{"compound": "reaction Ir(acac)(CO)2(g) + SiH2Cl2(g) → IrSi(s) + CH3C(O)CHCCH2(g) + 1/2 CO2(g) + 3/2 CO(g) + 2 HCl(g) + 1/2 H2O(g)", "system": "acac: acetylacetonate", "method": "r2SCAN+rVV10//rev-vdW-DF2", "remark": "this method missed its lab check, putting depositions too far uphill", "reaction energy without zero-point or thermal corrections [eV]": 2.92, "ΔG at 200 °C with each gas at 1 bar [eV]": 0.22, "ΔG at 300 °C with each gas at 1 bar [eV]": -0.29, "ΔG at 400 °C with each gas at 1 bar [eV]": -0.80}
{"compound": "IGZO (InGaZnO4)", "space_group": "P2/m", "system": "Mn_Ga, Ga and Zn ordered in rows, charge +2, spin 1, about Cs symmetry, nucleus: O with 1 Mn at 1.82 Å and 3 In at 2.27 to 2.34 Å, 1.82 Å from the atom with the most spin", "method": "DD-PBE0 on HSE06 geometries", "¹⁷O A_iso [MHz]": -0.99, "uniaxial hyperfine constant b of the oxygen-17 nucleus (A∥ = a + 2b) [MHz]": 4.78, "quadrupolar coupling constant χ of oxygen-17 [MHz]": -4.69, "spin density integrated over the atom's Voronoi cell [electrons]": 0.013}
{"compound": "scandium and vanadium co-doped ZrO2, monoclinic P21/c polymorph, 6.25% and 6.25% of cation sites respectively", "system": "zero stress, one Zr28Sc2V2O64 special quasirandom structure (SQS)", "method": "r2SCAN+rVV10", "remark": "not checked against measurements", "Hill-averaged bulk modulus [GPa]": 171, "polycrystalline shear modulus in the Hill approximation [GPa]": 81}
{"compound": "H-covered Si(001)-2×1", "system": "reaction H* + H* → H2(g) (recombinative desorption; both atoms leave one Si atom) with both atoms from the first of two neighbouring top atoms that aren't dimerised (SiH-H and GeH-H), slab model with a 2.36 nm² lateral cell", "method": "transition-state theory on HSE06-D3(BJ)//r2SCAN+rVV10", "remark": "r2SCAN+rVV10 missed its lab check on barriers", "log10 of the rate coefficient for crossing the barrier, in s⁻¹, at 400 °C": -0.7, "log10 of the rate coefficient for crossing the barrier, in s⁻¹, at 600 °C": 2.6, "log10 of the rate coefficient for crossing the barrier, in s⁻¹, at 800 °C": 4.6, "log10 of the rate coefficient for crossing the barrier, in s⁻¹, at 1000 °C": 6.1}
{"compound": "Nb at the coincidence boundary between Mo (110) and 3C-SiC (111) terminated by Si", "system": "solute substitution for Mo at a distance of 1.0 Å from the interface plane, one solute per 0.84 nm², 6:5 surface-cell coincidence, 19.5° rotation, strain on SiC 2.3% and 0.2%", "method": "DFT (r2SCAN)", "remark": "not checked against measurements; an idealized interface, with no sites tried inside the SiC", "segregation energy relative to a substitutional site in bulk Mo (negative = favorable segregation) [eV]": -0.24}
{"compound": "N(CH3)2 adsorbed on Si-terminated hexagonal MoSi2(10-11)", "method": "rev-vdW-DF2", "Bader net charge Q_ads [e]": -0.76, "change in work function due to adsorption of one adsorbate per 1.07 nm² [eV]": -0.93, "highest harmonic wavenumber of the adsorbate [cm⁻¹]": 3036}
{"compound": "amorphous Ga-Zn oxide (Ga:Zn = 1:1)", "system": "Zn atom (bonded to 5 O; 3.91 Å from the defect) at an O vacancy holding one H (charge -1; as H on metal; the missing O was bonded to 2 Ga and 2 Zn; nearest metals Ga at 1.5 Å, Ga at 1.6 Å, Zn at 1.9 Å, Zn at 2.4 Å and Zn at 2.9 Å)", "method": "DFT (r2SCAN)", "remark": "such values missed their lab check; a learned potential made the glass; metals trap two of the electrons, and in HSE06 such forms are almost never as stable as charge +1; the sign means little, as η is near 1", "⁶⁷Zn NQCC (C_Q) [MHz]": -13.9, "quadrupolar asymmetry": 0.99}
{"compound": "alpha-quartz silica", "space_group": "P3_221", "system": "C_i, spin state with total moment 1 μB for defect charge +1 and 0 μB for defect charge 0", "method": "HISS", "remark": "one charge is never the lowest (negative U); the same atoms are lower as another defect; such values missed their lab check", "ΔE_rel at q = +1, initial geometry q = 0 [eV]": 1.27, "Huang–Rhys factor S for relaxation in charge state +1 from the geometry of charge state 0": 20, "effective phonon energy ħΩ in charge state +1, along the +1/0 configuration coordinate [meV]": 53, "ΔE_rel at q = 0, initial geometry q = +1 [eV]": 1.40, "Huang–Rhys factor S for relaxation in charge state 0 from the geometry of charge state +1": 20, "effective phonon energy ħΩ in charge state 0, along the +1/0 configuration coordinate [meV]": 60}
{"compound": "the hcp Ru(0001) / 7 atomic planes of Ti-terminated rock-salt TiN(111) / hcp Ru(0001) junction", "system": "listed from the bottom up, matched at 9:7:9 surface cells, strained by up to 1.6%, each crystal's close-packed rows turned from the last one's by 19° then 19°", "method": "RPBE", "remark": "the same calculation in r2SCAN missed its lab check; an idealized interface", "adhesion strength as work of adhesion, TiN to overlying Ru [J/m^2]": 4.38}
{"compound": "Ta3N5", "space_group": "Cmcm", "system": "Si on N's site, on the 8f site with 4 Ta neighbours at a mean 2.12 Å", "method": "DD-RSH-CAM", "remark": "this charge state isn't settled", "r_min(Si–N), charge state q = -1 [Å]": 1.83, "displacement of Si from the lattice site in charge state -1 [Å]": 2.26}
{"compound": "amorphous In-Ga-Zn oxide (In:Ga:Zn = 10:1:1)", "system": "In atom (bonded to 5 O; 3.32 Å from the defect) at interstitial H (charge -1; as H on metal; nearest metals In at 1.9 Å, In at 1.9 Å, In at 2.4 Å, Zn at 2.7 Å and In at 3.0 Å)", "method": "LAK on r2SCAN geometries", "remark": "such values missed their lab check, which had only other elements; a learned potential made the glass; usually not the lowest form at this charge", "quadrupole coupling constant C_Q of ¹¹⁵In [MHz]": 193}
{"compound": "SiO2/Si(001) stack (structure 2)", "system": "Si atom (bonded to 1 O at 1.71 Å and 3 Si at 2.33 to 2.41 Å; 4.4 Å from the defect's centre; 2.7 Å into the Si from the interface) at a regular Si-Si bond with added H (charge +1; 1.9 Å into the Si from the interface) in a stack", "method": "r2SCAN ΔSCF on HSE06 geometries", "remark": "atoms' shifts narrowly missed their lab check; one small model of the interface; the frozen core made Si's shifts 12% too large in test molecules", "Si 2p core-level shift relative to the same atom in the defect-free structure [eV]": 0.32}
{"compound": "gas-phase reaction SnCl3Br → SnCl2Br + Cl", "method": "PBE0-D3(BJ)", "bond dissociation enthalpy, ΔH_298 [kJ/mol]": 338.2, "reaction entropy ΔSr (298 K, 1 bar) [J/(mol K)]": 147}
{"compound": "gas-phase electron-impact dissociative ionization e + W(NH2)2 → W(NH2)⁺ + NH2 + 2e", "method": "PBE0-D3(BJ)//ωB97X-D3(BJ)", "remark": "not checked against measurements; a ground state's spin is unsure", "0 K thermochemical threshold energy [eV]": 10.74}
{"compound": "beta-silicon nitride", "space_group": "P6_3/m", "system": "As_N, As_N at Wyckoff position 6h, q = 0, relaxed off-center, defect concentration 1 × 10²⁰ cm⁻³, orientational average", "method": "PBEsol (partly with r2SCAN force constants) + T-matrix and Boltzmann transport", "remark": "the same calculation in r2SCAN missed its lab check; may not be converged in the phonon mesh; this method makes the pure crystal's conductivity far too high", "thermal resistivity increment ΔW (300 K) [m K/kW]": 10}
{"compound": "cubic yttrium oxide", "space_group": "Ia-3", "system": "Ge_Y, most stable geometry for each charge state", "method": "DD-r2SCAN", "remark": "not checked against measurements", "lowest principal value of the defect elastic dipole, q = +1, Fermi energy at the valence-band maximum (expansion positive) [eV]": -12.1, "intermediate principal component of the defect elastic dipole in charge state +1, Fermi energy at the valence-band maximum, positive for a defect that expands the host [eV]": -12.1, "largest principal value of the elastic dipole tensor in charge state +1 with the Fermi level at the VBM (positive for lattice expansion) [eV]": -6.7}
{"compound": "CHCCHO on Co(0001)", "method": "detailed balance with unit sticking on RPBE//rev-vdW-DF2", "remark": "the same calculation in rev-vdW-DF2 missed its lab check on binding energies", "common logarithm of the desorption rate coefficient k_des in s⁻¹ at 200 °C": -1.6, "common logarithm of the desorption rate coefficient k_des in s⁻¹ at 300 °C": 2.0, "common logarithm of the desorption rate coefficient k_des in s⁻¹ at 400 °C": 4.5}
{"compound": "a-InGaO (In:Ga = 3:1)", "system": "O atom (bonded to 4 In; 3.31 Å from the defect) at interstitial H (charge -1; as a hydroxyl; nearest metals In at 2.6 Å, In at 2.6 Å, In at 3.2 Å, Ga at 3.2 Å and In at 3.3 Å)", "method": "DFT (r2SCAN)", "remark": "not checked against measurements; a learned potential made the glass; it may ionize in a larger cell; metals trap two of the electrons, and in HSE06 such forms are almost never as stable as charge +1; without the cell's charged background, about 0.2 eV higher per unit of positive charge; with the core hole its sign may differ", "ΔEB(O 1s, initial state) with respect to the pristine-film O average [eV]": -0.07, "initial-state contribution to the O 1s binding energy shift, referenced to the same atom with no defect present [eV]": -0.06}
{"compound": "gaseous Zr(C13H14)(OMe)(Me) (C13H14 has SMILES CC(C)(c1ccc[cH-]1)c1ccc[cH-]1)", "system": "from the crystal with space group P21/c, 4 formula units per primitive cell", "method": "rev-vdW-DF2", "μ [D]": 1.70, "average zirconium–oxygen bond length [Å]": 1.943, "average zirconium–carbon bond length [Å]": 2.520}
{"compound": "reaction Ta((CH3)3CN)(N(CH3)2)3(NH3)* → Ta((CH3)3CN)(N(CH3)2)3(NH2)* + H* on N-terminated ε-TaN(10-11)", "method": "r2SCAN+rVV10//rev-vdW-DF2", "remark": "this method puts whole depositions too far uphill", "ΔrE for separately adsorbed species [eV]": -1.85}
{"compound": "polar orthorhombic (Pca21) HfO2", "system": "(111) film, equibiaxial strain 0% (tensile positive)", "method": "DFT-LDA", "remark": "not checked against measurements", "unit-cell parameter a [Å]": 5.183, "b-axis length [Å]": 4.977, "unit-cell edge c [Å]": 4.997}
{"compound": "surface reaction CH2CHC(C)O_ads → CHCHC(C)O_ads + H_ads on single-crystal Mo(321)", "method": "harmonic transition-state theory on optB88-vdW//rev-vdW-DF2", "remark": "the same calculation in rev-vdW-DF2 missed its lab check on barriers", "log10(kf/s⁻¹) at 200 °C": 9.4, "log10(kf/s⁻¹) at 300 °C": 10.0, "log10(kf/s⁻¹) at 400 °C": 10.4, "common logarithm of the rate constant of the back reaction in s⁻¹ per site, at 300 °C and unit coverages": 4.5}
{"compound": "hcp Zn", "space_group": "P63/mmc", "system": "r2SCAN structure", "method": "PBEsol + Boltzmann transport with a constant mean free path", "remark": "the same calculation in r2SCAN missed its lab check; a component's sign depends on the scattering that is assumed", "weak-field ordinary Hall coefficient at 295 K with the magnetic field along the a axis [×10⁻¹⁰ m³/C]": 0.641, "weak-field ordinary Hall constant at 295 K for a c-axis field (positive if hole-like) [×10⁻¹⁰ m³/C]": 3.13, "295 K ordinary Hall coeff. (low field, avg. over directions, − for electrons, + for holes) [×10⁻¹⁰ m³/C]": 1.47}
{"compound": "a bilayer of H-WSTe (S-W-Te from the bottom) on WSe2 sliding from AbA BaB to AbA CbC stacking", "system": "sites lettered from the bottom, anions in capitals, strained to a common lattice", "method": "DFT-LDA", "remark": "not checked against measurements; the LDA lacks long-range dispersion", "Eb per unit area between layers stacked AbA BaB [meV/Å²]": 13.17}
{"compound": "a regular Al-O bond near the interface of Al2O3 on GaN(0001)", "system": "1.6 Å into the amorphous Al2O3 from interface 1, the Ga face, (0001), of GaN against Al2O3, total charge 0, reaction: among the atoms of Al-O + H2, a step that breaks Ga-O, O-Al and H-H and forms Ga-H and O-H", "method": "r2SCAN + transition-state theory with a kT/h prefactor", "remark": "one path at one site in one model; a more direct path may be much lower; not checked against measurements", "common logarithm of the forward rate coefficient in s⁻¹, with zero-point correction, at 125 °C": 2.5, "common logarithm of the forward rate coefficient in s⁻¹, with zero-point correction, at 400 °C": 7.0, "log10 of the ZPE-corrected reverse rate constant in s⁻¹ at 125 °C": 9.2, "log10 of the ZPE-corrected reverse rate constant in s⁻¹ at 400 °C": 10.9}
{"compound": "niobium (Nb)", "space_group": "Im-3m", "system": "free-standing 2.99 nm thick (100) film, 18 monolayers", "method": "RPBE on rescaled r2SCAN geometries", "remark": "this method missed its lab check on elements' work functions", "work function [eV]": 3.38}
{"compound": "disordered RuO2 on Ru(0001) with an OH density of 3.8 nm⁻² (ruthenium native-oxide model)", "system": "reaction Ru(EtCp)2 → C14H17Ru* + H* (by C-H scission; Ru(EtCp)2 = bis(ethylcyclopentadienyl)ruthenium) at a full inhibitor layer of (dimethylamino)trimethylsilane (bound by SiMe3(NMe2) + H* → SiC3H9* + C2H7N; 2.5 per nm²), 1.57 nm² of surface per supercell", "method": "optB88-vdW//r2SCAN+rVV10", "remark": "not checked against measurements; from a constrained structure, not a true saddle; its electronic state is in doubt; one patch of a glass that a learned potential made", "ETS relative to the separated reactants [eV]": 1.92, "reaction barrier from the adsorbed state [eV]": 2.87, "ETS(inhibited) − ETS(uninhibited), each at its best site [eV]": 1.94}
{"compound": "•Si≡C3 center with H added close to the interface of Al2O3 with (0001)-oriented 4H-SiC", "system": "4H-SiC(0001) Si-face/Al2O3, interface no. 1, 0.9 Å on the semiconductor side", "method": "HISS", "remark": "one site in one model; a lower structure may be missing; the same calculation in HSE06 missed its lab check", "energy change on passivation with the atomic chemical potential set by H2 molecules and the Fermi level at the center of the 4H-SiC bandgap (negative if energy is released) [eV]": -1.57}
{"compound": "reaction Ir(CH2CHCH2)3(g) + 21/2 O2(g) → Ir(s) + 9 CO2(g) + 9/2 H2(g) + 3 H2O(g)", "method": "rev-vdW-DF2", "remark": "this method missed its lab check, putting depositions too far uphill", "reaction energy without zero-point or thermal corrections [eV]": -43.84, "ΔG at 200 °C with each gas at 1 bar [eV]": -47.05, "ΔG at 300 °C with each gas at 1 bar [eV]": -47.62, "ΔG at 400 °C with each gas at 1 bar [eV]": -48.20}
{"compound": "Ce-doped SnO2 (P42/mnm, 6.25% of Sn sites substituted, 1.7×10²¹ cm⁻³)", "system": "without spin-orbit coupling, periodic arrangement of neutral dopant atoms, undoped bulk r2SCAN cell dimensions", "method": "TASK on r2SCAN geometries", "remark": "the same calculation in HSE06 missed its lab check; other states lie between the host-like edges", "computed ΔEg on doping (host-like band edges) [eV]": 0.386}
{"compound": "CaCu5-type Cu5Sr", "system": "cell and coordinates from the r²SCAN meta-GGA", "method": "LAK", "ρ₀λ product along a (constant mean free path approximation) [×10⁻¹⁶ Ω m²]": 13.7, "c-axis ρ₀λ figure of merit in the constant-mean-free-path approximation [×10⁻¹⁶ Ω m²]": 7.23, "ρλ product (constant mean free path, from the direction-averaged conductivity) [×10⁻¹⁶ Ω m²]": 10.6}
{"compound": "the gas-phase dissociative ionization e⁻ + InMe3(OMe2) → InMe3 + Me2O⁺ + 2 e⁻", "method": "B2GP-PLYP-D3(BJ)//ωB97X-D3(BJ)", "remark": "not checked against measurements", "0 K thermochemical threshold energy [eV]": 10.38}